Computed values

band alignment (HSE06, as a correction to r2SCAN+rVV10) predicts that the GaZn₂CuTe₄(110) surface (space group No. 121) has a height of the HSE06 conduction band edge above the water reduction level at pH 7 of 0.42 eV, a band-edge overpotential for oxygen evolution χ(O₂) at pH 7 (HSE06) of 0.10 eV and a minimum HSE06 band-edge margin of the lowest-energy surface for straddling the water redox potentials at neutral pH of 0.10 eV.
r²SCAN predicts that GaNb₄B (space group No. 124) has a r2SCAN adsorption energy of H relative to that of OH of 1.04 eV.
r²SCAN predicts that Hf3O3N2 (space group Cmcm) has a crystal density of 9.10 g cm⁻³, a ΔE vs. competing phases of 25 meV per atom and a cohesive energy (E_coh) of 7.61 eV per atom.
r²SCAN gives LaRhTeO6 (space group P-31c) a crystal density of 6.26 g cm⁻³, a ΔE vs. competing phases of -45 meV per atom and a cohesive energy (E_coh) of 5.10 eV per atom.
r²SCAN predicts that RuZrAs (space group No. 189) has an enthalpy of formation of -0.9 eV per atom.
r2SCAN+rVV10 predicts that HgAg₂GeSe₃S (space group No. 8) has a cell volume per atom of 25 Å^3/atom.
r²SCAN gives the (201) surface of Mg2Au5Al (space group Pbam) (remark: on (201), next to Au and Mg) an energy barrier for dissociating gaseous H₂ on the surface (r²SCAN) of 0.679 eV and an E_TS(H₂ dissociation, r²SCAN) of 0.68 eV.
r2SCAN+rVV10 gives SnCdAg₂Se₃S (space group No. 1) an enthalpy of formation of -0.4 eV per atom.
r2SCAN+rVV10 gives Bi₂Sc₃Te (space group No. 63) (remark: 51% if the elements aren't told apart) a percentage of total facet area from the dominant form in the equilibrium morphology of 34 %.
r²SCAN predicts that LaSb3O9 (space group P21/m) has a crystal density of 6.40 g cm⁻³, a ΔE vs. competing phases of 39 meV per atom and a cohesive energy (E_coh) of 4.83 eV per atom.
HSE predicts that Sr₃B₂O₆ (space group No. 167) has a calculated min. direct gap of 6.32 eV and a calculated fundamental gap including spin–orbit effects of 6.29 eV.
HSE predicts that BaMn2O4 (space group P21/m) has a calculated energy band gap of 3.1 eV.
r²SCAN predicts that a neutral vacant tantalum site (Va(Ta)) in VTaI₆ (space group No. 162) (Ta-rich conditions) has a formation enthalpy of 2.4 eV.
RPBE predicts that the Sn₃Fe(100) surface (space group No. 64) has a DFT-RPBE COOH adsorption energy of 0.16 eV, a DFT-RPBE HCOO adsorption energy of -0.58 eV and a DFT-RPBE adsorption energy of COOH relative to that of HCOO of 0.74 eV.
r2SCAN+U predicts that GeVO₄ (space group No. 109) has an OH adsorption free energy of 0.39 eV, an oxygen evolution overpotential η of 1.51 V and a reaction Gibbs energy ΔG of the OH-to-O step of 0.71 eV.
r²SCAN predicts that the SnPtLa₃(101) surface (space group No. 62) has an E_vac − E_F of 2.4 eV.
G0W0 from r2SCAN gives InCd₂AgSe₄ (space group No. 121) (start: r²SCAN, carriers: both) an electron effective mass m* from single-shot GW along the axis of smallest mass of 0.10 m0, a m_e* (G0W0, heaviest direction) of 0.11 m0, an assured conduction-band density of states effective mass in the G0W0 approximation of 0.10 m0, a N_v*K* (electrons, G_0W_0) of 0.9, an assured electron complexity factor (G0W0) of 0.9 and a G₀W₀ quasiparticle hole mass in the direction of smallest mass of 0.56 m0.
r2SCAN+rVV10 gives Cd₂Mg₂Te₃Se (space group No. 8) a cell volume per atom of 32 Å^3/atom.
r²SCAN predicts that CaHgO2 (space group R-3m) has a cell volume per atom of 17 Å^3/atom.
r2SCAN+U predicts that NiGdO₂ (space group No. 12) has a net spin moment of 0.0 μB/atom.
r²SCAN predicts that a neutral vacant oxygen site (Va(O)) in Hg₃La₂O₆ (space group No. 167) has a change in net magnetic moment per vacancy of 0.00 μB.
r2SCAN+rVV10 predicts that the AgPN₂(101) surface (space group No. 122) (remark: may be polar) has a surface energy of 1.8 J/m².
r²SCAN gives MnGe2Se4 (space group Cc) a net spin moment of 0.0 μB/atom.
r2SCAN+rVV10 predicts that CaGe3S4 (space group Pm) has a net spin moment of 0.0 μB/atom.